[vdW-DF-cx] Sr3Pt7Au2 intermetallic (C2/m), silver at the gold position, sublattice concentration 1/6 (remark: doubtful: it includes the strain energy of another functional's geometry): substitution energy = 0.21 eV
[LDA] stannite Cu2HgSiTe4 (I-42m), In substituting for Cu, 1 in 8 (remark: doubtful: it includes the strain energy of another functional's geometry): substitution energy = 1.17 eV
[rSCAN] sodium lithium tantalum sulfide (Na2LiTaS4) (P-42m), tungsten at the tantalum position, sublattice concentration 1/4 (remark: doubtful: it includes the strain energy of another functional's geometry): substitution energy = 2.62 eV
[LDA] zirconium palladium sulfide (Zr2PdS4) (I41/amd), selenium at the sulfur position, sublattice concentration 1/16 (remark: doubtful: it includes the strain energy of another functional's geometry): substitution energy = 0.81 eV
[LDA] InFeB2O6 (R-3), Hg substituting for In, 1 in 7 (remark: not the ground state; doubtful: it includes the strain energy of another functional's geometry): substitution energy = 4.44 eV
[r²SCAN+SOC] vanadium sulfide (V5S4) (I4/m), palladium at the vanadium position (7-fold site), sublattice concentration 1/15 (remark: doubtful: it includes the strain energy of another functional's geometry): substitution energy = 1.68 eV
[SCAN+rVV10] palladium nickel fluoride (PdNiF6) (R-3), copper at the nickel position, sublattice concentration 1/4 (remark: doubtful: it includes the strain energy of another functional's geometry): substitution energy = 1.78 eV
[PBEsol] TaPd6Bi intermetallic (P4/mmm), platinum at the palladium position (next to 8 Pd and 4 Ta), sublattice concentration 1/24: substitution energy = -0.28 eV
[LDA] scandium cobalt gallium germanide (Sc3CoGa3Ge2) (P31m), copper at the germanium position, sublattice concentration 1/6 (remark: doubtful: it includes the strain energy of another functional's geometry): substitution energy = 0.71 eV
[r²SCAN+D4] indium gallium aluminum nitride (InGaAlN3) (Cc), mercury at the indium position, sublattice concentration 1/6: substitution energy = 3.85 eV
[SG4] niobium silicide (Nb3Si2) (P4/mbm), gallium at the niobium position (4-fold site), sublattice concentration 1/18: substitution energy = 0.96 eV
[LDA] Cr3Si-type Nb3Si, antimony at the silicon position, sublattice concentration 1/8 (remark: doubtful: it includes the strain energy of another functional's geometry): substitution energy = 0.36 eV
[PBEsol] SrGa2Al intermetallic (Pnma), silicon at the aluminum position, sublattice concentration 1/8: substitution energy = 0.25 eV
[r²SCAN+rVV10] niobium molybdenum chromium nitride (NbMo2CrN4) (P3m1), fluorine at the nitrogen position (next to 6 Mo), sublattice concentration 1/16: substitution energy = 0.98 eV
[r2SCAN] SnS2 (I41/amd), Na substituting for Sn, 1 in 8: substitution energy = 1.56 eV
[r²SCAN+SOC] TiTaAl4 intermetallic (I-4m2), tin at the aluminum position (next to 8 Al and 4 Ti), sublattice concentration 1/16 (remark: doubtful: it includes the strain energy of another functional's geometry): substitution energy = 1.09 eV
[PBEsol] InSb2S4F, germanium at the antimony position (5-fold site) in a sheet, sublattice concentration 1/8: substitution energy = 0.54 eV
[PBEsol] Zn2RbBO3Br2 (R32), selenium at the bromine position, sublattice concentration 1/8: substitution energy = 2.81 eV
[AM05] niobium aluminum carbide (Nb3Al2C) (P4132), cobalt at the niobium position, sublattice concentration 1/12 (remark: doubtful: it includes the strain energy of another functional's geometry): substitution energy = 1.60 eV
[r²SCAN+SOC] MgY3Cu8 intermetallic (Cm), gold at the copper position (site 3 of 4), sublattice concentration 1/24 (remark: doubtful: it includes the strain energy of another functional's geometry): substitution energy = -1.01 eV
[PBEsol] SiTe2 (silicon ditelluride), aluminum at the silicon position in a sheet, sublattice concentration 1/8: substitution energy = -0.45 eV
[LDA] Y8Ge3TeSe4 (R-3m), sulfur at the selenium position (site 1 of 2), sublattice concentration 1/8 (remark: doubtful: it includes the strain energy of another functional's geometry): substitution energy = -0.72 eV
[HSE06] copper titanium oxide (Cu2Ti3O8) (C2/m), zirconium at the titanium position (site 1 of 2), sublattice concentration 1/6 (remark: not the ground state; doubtful: it includes the strain energy of another functional's geometry): substitution energy = -0.33 eV
[r2SCAN] barium zinc silicide (Ba2ZnSi3) (Fmmm), copper at the zinc position, sublattice concentration 1/4: substitution energy = -0.07 eV
[PET-OMat-S (machine-learned potential)] TaNbCo5Ni intermetallic (P4/mmm), iron at the cobalt position (next to 8 Co and 4 Nb), sublattice concentration 1/20: substitution energy = 0.28 eV
[r2SCAN] β-LiPb (Pm-3m), In substituting for Pb, 1 in 16: substitution energy = 0.04 eV
[r²SCAN+SOC] CaLa3Pt8 intermetallic (Cm), potassium at the lanthanum position (next to 1 Ca, 3 La and 12 Pt), sublattice concentration 1/9: substitution energy = 2.18 eV
[SOGGA] CaCu2O3 (Pmmn), Li substituting for Ca, 1 in 8 (remark: doubtful: it includes the strain energy of another functional's geometry): substitution energy = 2.74 eV
[HSE06] calcium dicarbide-III (C2/m), silicon at the carbon position (4-fold site), sublattice concentration 1/48: substitution energy = 2.47 eV
[rev-vdW-DF2] TiS (titanium monosulphide) (P63/mmc), gold at the titanium position, sublattice concentration 1/18 (remark: doubtful: it includes the strain energy of another functional's geometry): substitution energy = 4.24 eV
[HSE06] NiIn6 intermetallic (P4/mmm), aluminum at the indium position (site 3 of 3), sublattice concentration 1/24 (remark: doubtful: the cells may differ in a second way, such as a distortion that only some of them made, so their differences needn't come from the stated change): substitution energy = 0.05 eV
[vdW-DF3-opt1] Ga2In2BAs5 (Cm), nitrogen at the arsenic position (site 2 of 5), sublattice concentration 1/15 (remark: doubtful: it includes the strain energy of another functional's geometry): substitution energy = 0.34 eV